Computed values

praseodymium-doped tetragonal ZrO₂ (space group P42/nmc) with Pr on 18.8% of its cation sites and compensating vacancies on 4.69% of its O sites, zero stress, one Zr₂₆Pr₆O₆₁ special quasirandom structure (SQS) by r²SCAN+rVV10 (remark: not checked against measurements; the tetragonal cell is distorted, and is tetragonal only on average; nearer to cubic than to tetragonal) → mean high-frequency relative permittivity 4.92
monoclinic ZrO₂ of space group P21/c doped with Y at a 6.25% cation-site fraction and Cl at a 3.12% anion-site fraction, zero stress, one Zr₃₀Y₂O₆₂Cl₂ special quasirandom structure (SQS) by r²SCAN+rVV10 (remark: not checked against measurements) → mean high-frequency relative permittivity 4.91
Tb-doped monoclinic HfO₂ (P21/c) with Tb on 6.25% of cation sites and charge-compensating vacancies on 1.56% of O sites, zero stress, one Hf₃₀Tb₂O₆₃ special quasirandom structure (SQS) by DFT-r2SCAN (remark: not checked against measurements) → mean high-frequency relative permittivity 4.48
(Gd,Si):Hf₀.₅Zr₀.₅O₂, tetragonal P42/nmc, 6.25% Gd plus 3.12% Si cation-site substitution with compensating vacancies on 1.56% of O sites, zero stress, one Zr₁₅Hf₁₄Gd₂SiO₆₃ special quasirandom structure (SQS) by DFT-HSE06 (remark: not checked against measurements) → mean high-frequency relative permittivity 4.50
monoclinic (P21/c) ZrO2 with Zn on 6.25% of the cation sites and W on 6.25% of the cation sites, stress-free, one quasi-random Zr28Zn2W2O64 cell by r²SCAN+rVV10 (remark: not checked against measurements) → mean high-frequency relative permittivity 5.01
monoclinic (P21/c) ZrO2 with Ge on 3.12% of the cation sites and Sn on 3.12% of the cation sites, stress-free, one quasi-random Zr30GeSnO64 cell by DFT (LDA) (remark: not checked against measurements) → mean high-frequency relative permittivity 5.27
monoclinic HfO₂ (space group P21/c) in which yttrium substitutes for 12.5% of the cations, filling one by one consecutive cation layers normal to b of the polar phase, and 3.12% of the oxygen sites are left empty to compensate, variable-cell relaxation to zero stress, Hf₂₈Y₄O₆₂ supercell by DFT (LDA) (remark: not checked against measurements) → mean high-frequency relative permittivity 4.85
Pca2₁ Hf₀.₅Zr₀.₅O₂ with Sr on 6.25% and Ta on 12.5% of the cation sites, zero stress, one Hf₁₃Zr₁₃Ta₄Sr₂O₆₄ special quasirandom structure (SQS) by DFT-PBEsol (remark: not checked against measurements) → mean high-frequency relative permittivity 5.36
tetragonal (P42/nmc) Hf0.5Zr0.5O2 with Pr on 18.8% of the cation sites and compensating vacancies on 4.69% of the O sites, stress-free, one quasi-random Hf13Zr13Pr6O61 cell by r²SCAN+rVV10 (remark: not checked against measurements; the tetragonal cell is distorted, and is tetragonal only on average; the cell is held, and may deform if free; nearer to cubic than to tetragonal) → mean high-frequency relative permittivity 4.78
Pca2₁ Hf₀.₅Zr₀.₅O₂ with Sr on 3.12% and Ta on 6.25% of the cation sites, zero stress, one Zr₁₅Hf₁₄Ta₂SrO₆₄ special quasirandom structure (SQS) by DFT-HSE06 (remark: not checked against measurements) → mean high-frequency relative permittivity 4.57
polar Pca2₁ ZrO₂ containing Y on 12.5% of cation sites together with compensating O-site vacancies on 3.12% of O sites, (001) film, biaxial strain ε = -2%, one quasi-random cation arrangement in a Zr₂₈Y₄O₆₂ cell by DFT-PBEsol (remark: not checked against measurements; a more distorted form of the stress-free polar phase is lower) → mean high-frequency relative permittivity 5.30
Pca2₁ ZrO₂ with Ca on 3.12% and W on 3.12% of the cation sites, zero stress, one Zr₃₀CaWO₆₄ special quasirandom structure (SQS) by DFT-r2SCAN (remark: not checked against measurements) → mean high-frequency relative permittivity 5.05
monoclinic P21/c Hf₀.₅Zr₀.₅O₂ with 1.56% anion-site C doping and 1.56% of O sites vacant for charge compensation, zero stress, one Hf₁₆Zr₁₆CO₆₂ special quasirandom structure (SQS) by DFT-r2SCAN (remark: not checked against measurements) → mean high-frequency relative permittivity 4.81
tetragonal (P42/nmc) ZrO2 with Mg on 6.25% of the cation sites and W on 6.25% of the cation sites, stress-free, one quasi-random Zr28Mg2W2O64 cell by DFT-PBEsol (remark: not checked against measurements; the tetragonal cell is distorted, and is tetragonal only on average) → mean high-frequency relative permittivity 5.49
monoclinic ZrO₂ of space group P21/c doped with V at a 6.25% cation-site fraction and N at a 3.12% anion-site fraction, zero stress, one Zr₃₀V₂O₆₂N₂ special quasirandom structure (SQS) by r²SCAN+rVV10 (remark: not checked against measurements) → mean high-frequency relative permittivity 5.07
monoclinic HfO₂ of space group P21/c doped with Al at a 6.25% cation-site fraction and H at a 3.12% anion-site fraction, zero stress, one Hf₃₀Al₂O₆₂H₂ special quasirandom structure (SQS) by DFT (LDA) (remark: not checked against measurements) → mean high-frequency relative permittivity 4.92
t-phase ZrO₂ (P42/nmc) doped with 3.12% Y (cation-site basis) and 1.56% H (anion-site basis), zero stress, one Zr₃₁YO₆₃H special quasirandom structure (SQS) by DFT-HSE06 (remark: not checked against measurements) → mean high-frequency relative permittivity 4.72
polar Pca2₁ Hf₀.₂₅Zr₀.₇₅O₂ containing Sc on 12.5% of cation sites together with compensating O-site vacancies on 3.12% of O sites, zero stress, one Zr₂₁Hf₇Sc₄O₆₂ special quasirandom structure (SQS) by DFT-HSE06 (remark: not checked against measurements; the polar phase is strongly distorted) → mean high-frequency relative permittivity 4.51
monoclinic HfO₂ of space group P21/c doped with Gd at a 12.5% cation-site fraction and F at a 6.25% anion-site fraction, zero stress, one Hf₂₈Gd₄O₆₀F₄ special quasirandom structure (SQS) by DFT-PBEsol (remark: not checked against measurements) → mean high-frequency relative permittivity 4.74